Calculated properties

Compound & Space group & Functional & Bulk modulus B [GPa] \\
\hline
monoclinic Hf2SnS2Se4 & Cm, #8 & SevenNet-l3i5+D3(BJ) (machine-learned potential) & 34 \\
orthorhombic Hf3ZrAl12 & Amm2, #38 & MACE-MPA-0 (machine-learned potential) & 121 \\
tetragonal Pt3In5Ga & I-4m2, #119 & DFT (PBE) & 92 \\
cubic NiRu3Al4 & Im-3m, #229 & DFT (PBEsol) & 208 \\